At the HSE06 on r2SCAN geometries level, a Zn atom (bonded to 4 O; 2.49 Å from the defect) at interstitial H (charge +1; as a hydroxyl; nearest metals Zn at 2.4 Å, Zn at 2.5 Å, Zn at 2.5 Å, Zn at 2.6 Å and Zn at 2.6 Å) in amorphous Ga-Zn oxide (Ga:Zn = 1:5) (remark: such values missed their lab check; a learned potential made the glass; the sign means little, as η is near 1) shows a ⁶⁷Zn quadrupole coupling constant (C_Q) of -11.5 MHz.

At the HSE06 on r2SCAN geometries level, a Zn atom (bonded to 4 O; 3.60 Å from the defect) at interstitial H (charge -1; as H on metal; nearest metals Ga at 1.5 Å, Ga at 2.7 Å, Ga at 2.8 Å, Ga at 3.2 Å and Zn at 3.3 Å) in low-density amorphous structure of InGaZnO$_{4}$ at 5.53 grams per cubic centimetre (remark: such values missed their lab check; a learned potential made the glass; usually not the lowest form at this charge; includes a lasting rearrangement of the glass) shows a ⁶⁷Zn quadrupole coupling constant (C_Q) of -11.9 MHz.

At the DFT-r2SCAN level, a Zn atom (bonded to 4 O; 3.10 Å from the defect) at an O vacancy with one H 4.8 Å away (charge -1; as H on metal; the missing O was bonded to 1 In and 2 Zn; the metals nearest to the vacant site are In at 1.4 Å, Zn at 2.0 Å, Zn at 2.5 Å, Zn at 3.1 Å and Zn at 3.3 Å) in non-crystalline In–Ga–Zn oxide with [In]:[Ga]:[Zn] = 1:1:2 (remark: such values missed their lab check; a learned potential made the glass; metals trap two of the electrons, and in HSE06 such forms are almost never as stable as charge +1) shows a ⁶⁷Zn quadrupole coupling constant (C_Q) of -20.6 MHz and an asymmetry parameter of the nuclear quadrupole interaction of 0.33.

At the HSE06 on r2SCAN geometries level, a Zn atom (bonded to 4 O; 2.62 Å from the defect) at an O vacancy with one H 3.3 Å away (charge -1; as H on metal; the missing O was bonded to 3 In and 1 Zn; the metals nearest to the vacant site are In at 1.8 Å, In at 1.9 Å, In at 2.0 Å, In at 3.4 Å and In at 3.5 Å) in indium zinc oxide (amorphous, 2 In per 1 Zn) (remark: such values missed their lab check; a learned potential made the glass; metals trap two of the electrons, and in HSE06 such forms are almost never as stable as charge +1) shows a ⁶⁷Zn quadrupole coupling constant (C_Q) of 26.7 MHz.

At the LAK on r2SCAN geometries level, a Zn atom (bonded to 4 O; 3.92 Å from the defect) at an O vacancy with one H 3.2 Å away (charge -1; as H on metal; the missing O was bonded to 1 In, 1 Ga and 1 Zn; the metals nearest to the vacant site are In at 1.7 Å, In at 2.0 Å, In at 2.3 Å, Zn at 2.3 Å and Zn at 3.7 Å) in non-crystalline In–Ga–Zn oxide with [In]:[Ga]:[Zn] = 5:1:6 (remark: such values missed their lab check; a learned potential made the glass; the structure isn't a minimum in HSE06; metals trap two of the electrons, and in HSE06 such forms are almost never as stable as charge +1) shows a ⁶⁷Zn quadrupole coupling constant (C_Q) of -18.7 MHz.

At the DFT-r2SCAN level, a Zn atom (bonded to 4 O; 3.62 Å from the defect) at interstitial H (charge -1; as a hydroxyl; nearest metals Ga at 2.3 Å, Zn at 2.4 Å, Ga at 2.6 Å, Ga at 2.7 Å and Zn at 2.8 Å) in gallium zinc oxide (amorphous, 1 Ga per 2 Zn) (remark: such values missed their lab check; a learned potential made the glass; it may ionize in a larger cell; metals trap two of the electrons, and in HSE06 such forms are almost never as stable as charge +1) shows a ⁶⁷Zn quadrupole coupling constant (C_Q) of 16.0 MHz and an asymmetry parameter of the nuclear quadrupole interaction of 0.83.

At the DFT-r2SCAN level, a Zn atom (neighbours O at 1.87, 1.89 and 1.90 Å; nearest metal Zn at 2.72 Å; 3.52 Å from the defect) at interstitial H (charge +1; as a hydroxyl; nearest metals Zn at 2.3 Å, Zn at 2.5 Å, In at 2.6 Å, In at 2.9 Å and Zn at 2.9 Å) in indium zinc oxide (amorphous, 1 In per 3 Zn) (remark: such values missed their lab check; a learned potential made the glass; includes a lasting rearrangement of the glass) shows a ⁶⁷Zn quadrupole coupling constant (C_Q) of 54.7 MHz and an asymmetry parameter of the nuclear quadrupole interaction of 0.21.

At the DFT-r2SCAN level, a Zn atom (bonded to 4 O; 3.85 Å from the defect) at an O vacancy holding two H (charge +2; as one H on metal and a hydroxyl; the missing O was bonded to 2 Ga and 1 Zn; nearest metals Ga at 1.8 Å, Ga at 1.9 Å, Zn at 2.6 Å, Zn at 3.2 Å and Ga at 3.4 Å) in non-crystalline In–Ga–Zn oxide with [In]:[Ga]:[Zn] = 1:3:6 (remark: such values missed their lab check; a learned potential made the glass) shows a ⁶⁷Zn quadrupole coupling constant (C_Q) of 15.9 MHz and an asymmetry parameter of the nuclear quadrupole interaction of 0.60.

According to DFT-r2SCAN, a Zn atom (bonded to 4 O; to 5 O without the defect; 3.19 Å from the defect) at an O vacancy (charge 0; the missing O was bonded to 1 In and 3 Zn; nearest metals Zn at 1.7 Å, In at 1.8 Å, Zn at 2.1 Å, Zn at 2.2 Å and Zn at 3.2 Å) in amorphous In-Zn oxide (In:Zn = 1:5) (remark: such values missed their lab check; a learned potential made the glass; includes a lasting rearrangement of the glass) has a ⁶⁷Zn quadrupole coupling constant (C_Q) of 47.0 MHz and an asymmetry parameter of the nuclear quadrupole interaction of 0.63.

According to HSE06 on r2SCAN geometries, a Zn atom (bonded to 3 O; to 4 O without the defect; 3.50 Å from the defect) at an O vacancy with one H 3.9 Å away (charge -1; as H on metal; the missing O was bonded to 2 In and 1 Zn; the metals nearest to the vacant site are Ga at 1.1 Å, Zn at 1.8 Å, Zn at 2.0 Å, In at 3.3 Å and Zn at 3.4 Å) in non-crystalline In–Ga–Zn oxide with [In]:[Ga]:[Zn] = 3:1:1 (remark: such values missed their lab check; a learned potential made the glass; it may ionize in a larger cell; metals trap two of the electrons, and in HSE06 such forms are almost never as stable as charge +1) has a ⁶⁷Zn quadrupole coupling constant (C_Q) of 50.3 MHz.

According to LAK on r2SCAN geometries, a Zn atom (bonded to 4 O; 3.55 Å from the defect) at an O vacancy (charge 0; the missing O was bonded to 3 Ga; nearest metals Ga at 1.5 Å, Ga at 1.6 Å, Ga at 2.2 Å, Ga at 3.1 Å and Zn at 3.5 Å) in amorphous Ga-Zn oxide (Ga:Zn = 5:1) (remark: such values missed their lab check; a learned potential made the glass) has a ⁶⁷Zn quadrupole coupling constant (C_Q) of -26.9 MHz.

At the LAK on r2SCAN geometries level, a Zn atom (bonded to 4 O; 3.04 Å from the defect) at an O vacancy with one H 2.2 Å away (charge -1; as H on metal; the missing O was bonded to 2 Ga and 2 Zn; the metals nearest to the vacant site are Ga at 1.4 Å, Ga at 1.6 Å, Zn at 2.1 Å, Zn at 2.6 Å and Zn at 2.7 Å) in gallium zinc oxide (amorphous, 1 Ga per 1 Zn) (remark: such values missed their lab check; a learned potential made the glass; metals trap two of the electrons) shows a ⁶⁷Zn quadrupole coupling constant (C_Q) of 15.3 MHz.

At the HSE06 on r2SCAN geometries level, a Zn atom (bonded to 4 O; 2.95 Å from the defect) at an O vacancy (charge +2; the missing O was bonded to 1 In and 3 Zn; nearest metals Zn at 2.3 Å, In at 2.4 Å, Zn at 2.8 Å, Zn at 2.9 Å and Zn at 3.0 Å) in indium zinc oxide (amorphous, 1 In per 2 Zn) (remark: such values missed their lab check; a learned potential made the glass; the sign means little, as η is near 1) shows a ⁶⁷Zn quadrupole coupling constant (C_Q) of 24.4 MHz.

At the DFT-r2SCAN level, a Zn atom (bonded to 4 O; 3.82 Å from the defect) at an O vacancy (charge 0; the missing O was bonded to 2 Ga and 2 Zn; nearest metals Zn at 1.5 Å, Ga at 1.5 Å, Zn at 2.3 Å, Ga at 2.3 Å and Ga at 3.5 Å) in amorphous In-Ga-Zn oxide (In:Ga:Zn = 1:3:2) (remark: such values missed their lab check; a learned potential made the glass) shows a ⁶⁷Zn quadrupole coupling constant (C_Q) of 38.3 MHz and an asymmetry parameter of the nuclear quadrupole interaction of 0.57.

According to HSE06 on r2SCAN geometries, a Zn atom (bonded to 4 O; 3.85 Å from the defect) at an O vacancy (charge 0; the missing O was bonded to 3 In and 1 Zn; nearest metals In at 1.9 Å, In at 2.2 Å, Zn at 2.5 Å, In at 2.6 Å and Ga at 3.2 Å) in amorphous In-Ga-Zn oxide (In:Ga:Zn = 4:1:1) (remark: such values missed their lab check; a learned potential made the glass) has a ⁶⁷Zn quadrupole coupling constant (C_Q) of -32.4 MHz.

According to LAK on r2SCAN geometries, a Zn atom (bonded to 4 O; 3.00 Å from the defect) (the higher in coupling of 2 such) at interstitial H (charge -1; as a hydroxyl; nearest metals In at 2.5 Å, In at 2.5 Å, Zn at 2.9 Å, In at 2.9 Å and Zn at 3.0 Å) in non-crystalline In–Ga–Zn oxide with [In]:[Ga]:[Zn] = 2:1:3 (remark: such values missed their lab check; a learned potential made the glass; metals trap two of the electrons, and in HSE06 such forms are almost never as stable as charge +1; includes a lasting rearrangement of the glass) has a ⁶⁷Zn quadrupole coupling constant (C_Q) of 27.9 MHz.

According to HSE06 on r2SCAN geometries, a Zn atom (bonded to 4 O; 3.90 Å from the defect) at an O vacancy holding one H (charge +1; as H on metal; the missing O was bonded to 2 Ga and 2 Zn; nearest metals Ga at 1.8 Å, Ga at 1.9 Å, Zn at 2.5 Å, Zn at 2.7 Å and Zn at 3.3 Å) in non-crystalline In–Ga–Zn oxide with [In]:[Ga]:[Zn] = 1:1:4 (remark: such values missed their lab check; a learned potential made the glass; includes a lasting rearrangement of the glass) has a ⁶⁷Zn quadrupole coupling constant (C_Q) of -11.1 MHz.

At the HSE06 on r2SCAN geometries level, a Zn atom (bonded to 3 O; to 4 O without the defect; 2.56 Å from the defect) at interstitial H (charge +1; as a hydroxyl; nearest metals In at 2.6 Å, Zn at 2.6 Å, In at 2.6 Å, In at 2.7 Å and In at 3.2 Å) in indium zinc oxide (amorphous, 1 In per 1 Zn) (remark: such values missed their lab check; a learned potential made the glass) shows a ⁶⁷Zn quadrupole coupling constant (C_Q) of 57.5 MHz.

According to LAK on r2SCAN geometries, a Zn atom (bonded to 5 O; 2.50 Å from the defect) at interstitial H (charge -1; as a hydroxyl; nearest metals Zn at 2.4 Å, Zn at 2.5 Å, In at 2.7 Å, In at 2.9 Å and In at 3.0 Å) in amorphous In-Ga-Zn oxide (In:Ga:Zn = 2:1:2) (remark: such values missed their lab check; a learned potential made the glass; it may ionize in a larger cell; metals trap two of the electrons, and in HSE06 such forms are almost never as stable as charge +1; includes a lasting rearrangement of the glass) has a ⁶⁷Zn quadrupole coupling constant (C_Q) of 21.1 MHz.